[DFT (r2SCAN)] Cl at a Σ17(530)[001] STGB of bcc Mo, solute at the Mo site with the most free volume, 1 atom per 0.87 nm² (remark: this method missed its lab check): E_seg vs. substitutional solute in bulk Mo (E_seg < 0: segregation favored) = -1.76 eV